Calculations on TaMoSe2Te2 (P-6m2) ((0001)-plane biaxial strain: +3.6%) with WC yield a mean density of states in a window of roughly ±0.2 eV centred on EF of 0.595 states/eV per atom. Calculations on Zr2NbN3 (Immm) with vdW-DF-cx yield a mean density of states in a window of roughly ±0.2 eV centred on EF of 0.357 states/eV per atom. Calculations on Na6GeO (P-6m2) with DFT-PBE yield a mean density of states in a window of roughly ±0.2 eV centred on EF of 0.337 states/eV per atom. With DFT-r2SCAN, we obtain for Ca2SnPBr3 (P4/mmm) (-0.75% uniaxial strain along [100]) a mean density of states in a window of roughly ±0.2 eV centred on EF of 0.067 states/eV per atom, an E_strain of 0.512 meV per atom and a stress along the uniaxial loading direction (positive for tension) of -0.693 GPa. With MS2, we obtain for ZrAl2Sn (Pmm2) a mean density of states in a window of roughly ±0.2 eV centred on EF of 0.406 states/eV per atom. Calculations on Cu2AuIn2 (P3m1) (biaxially strained by +2% in the (10-10) plane, cell otherwise fixed) with DFT (LDA) yield a mean density of states in a window of roughly ±0.2 eV centred on EF of 0.257 states/eV per atom. With TPSS, we obtain for PdTe2 (P-3m1) (+3.38% shear strain between [1-100] and [0001]) a mean density of states in a window of roughly ±0.2 eV centred on EF of 0.481 states/eV per atom, an E_strain of 1.440 meV per atom and a shear component of the stress tensor of 0.605 GPa. Calculations on RuNiSi2 (P4/mmm) with DFT-r2SCAN yield a mean density of states in a window of roughly ±0.2 eV centred on EF of 0.294 states/eV per atom. Calculations on Sb3InO4Se2 (Amm2) (at 16 GPa) with r²SCAN+D3(BJ) yield a mean density of states in a window of roughly ±0.2 eV centred on EF of 0.049 states/eV per atom. With optB86b-vdW, we obtain for Nb (Im-3m) a mean density of states in a window of roughly ±0.2 eV centred on EF of 1.540 states/eV per atom and a mean carrier speed at the Fermi energy of 5.533 10⁵ m/s. With TPSS, we obtain for rutile WO2 (P42/mnm) a mean density of states in a window of roughly ±0.2 eV centred on EF of 0.257 states/eV per atom. Calculations on Zn3Ga (Immm) ((001)-plane biaxial strain: +2%) with DFT (LDA) yield a mean density of states in a window of roughly ±0.2 eV centred on EF of 0.287 states/eV per atom and a mean carrier speed at the Fermi energy of 12.92 10⁵ m/s. With DFT-PBE, we obtain for Ir2CoNiSi4 (Pm) (remark: doubtful) a mean density of states in a window of roughly ±0.2 eV centred on EF of 0.251 states/eV per atom. Calculations on bcc iron with DFT-PBE yield a mean density of states in a window of roughly ±0.2 eV centred on EF of 0.944 states/eV per atom, a mean carrier speed at the Fermi energy of 4.126 10⁵ m/s, an electron spin polarization in an energy window around EF of 46.30 % and a largest local spin magnetic moment μ_spin of 2.170 μB. Experiment gives Fe (Im-3m) an ordered moment of 2.2 μB (for Fe, polarized neutron diffraction). Calculations on MnPtGa (P63/mmc) (-2.4% biaxial strain in the (0001) plane, other dimensions held) with TPSS yield a mean density of states in a window of roughly ±0.2 eV centred on EF of 0.494 states/eV per atom, an electron spin polarization in an energy window around EF of -36.67 % and a largest local spin magnetic moment μ_spin of 3.148 μB. With DFT-PBEsol, we obtain for ScHf2Nb (Pmm2) (biaxially strained by -3% in the (001) plane, cell otherwise fixed) a mean density of states in a window of roughly ±0.2 eV centred on EF of 0.974 states/eV per atom, a mean carrier speed at the Fermi energy of 2.890 10⁵ m/s, an E_strain of 32.47 meV per atom and an average in-plane normal stress (+ tensile, − compressive) of -8.632 GPa.